The initial uptake of tricarbonyl(trimethylenemethane)ruthenium after the inhibitor acetic acid (100 Pa; a layer with a one-molecule gap in each cell wherever it stays) on bare Ru(0001) versus hydroxylated monoclinic ZrO2(-111), with 4.5 bridging OH per nm² (precursor at 10 Pa) was studied in transition-state theory on rev-vdW-DF2//r²SCAN+rVV10 (no better than guessing on published processes) (remark: this method missed its lab check on sticking probabilities; first steps on ideal surfaces, not a film's selectivity; this approach missed its lab check on selectivity; uptake on Ru(0001) is rough; uptake on ZrO2 may be too low), where its log10 of the uptake rate on Ru(0001) over that on ZrO2 (150 °C) equals -6.1, its log10 of the uptake rate on Ru(0001) over that on ZrO2 (250 °C) equals -5.1 and its log10 of the uptake rate on Ru(0001) over that on ZrO2 (350 °C) equals -4.4.